At the ωB97X-D3(BJ) level, the pre-reaction complex of the gas-phase ligand exchange TaF<sub>5</sub> + Ga(CH<sub>3</sub>)<sub>3</sub> → Ta(CH<sub>3</sub>)F<sub>4</sub> + Ga(CH<sub>3</sub>)<sub>2</sub>F (singlet) shows a Ta–F distance (bond broken in the reaction) of 1.89 Å, a MBO(Ta–F) for the bond broken during the reaction of 1.01, a Ga–C distance (bond broken in the reaction) of 2.01 Å, a MBO(Ga–C) for the bond broken during the reaction of 0.86, a d(Ta–C) for the bond formed by the reaction of 2.63 Å and a Mayer bond order of the new Ta–C bond made by the reaction of 0.34.
According to ωB97X-D3(BJ), the product complex of the gas-phase ligand exchange TaF5 + In(CH3)3 → Ta(CH3)F4 + In(CH3)2F (singlet) has a Ta–F distance (bond broken in the reaction) of 2.08 Å, a MBO(Ta–F) for the bond broken during the reaction of 0.52, an In–C distance (bond broken in the reaction) of 4.97 Å, a MBO(In–C) for the bond broken during the reaction of 0.00, a d(Ta–C) for the bond formed by the reaction of 2.15 Å and a Mayer bond order of the new Ta–C bond made by the reaction of 1.09.